According to r2SCAN, PrZnAsO in P4/nmm, no. 129 has a modulus of elasticity in shear of 40 GPa and a Young's modulus E of 103 GPa.
According to r2SCAN, Cu2In2Se3S in C2 has a modulus of elasticity in shear of 24 GPa and a Young's modulus E of 65 GPa.